According to DFT-HSE06, AgYNa2Br6 [R3] has a calculated band gap of 4.57 eV.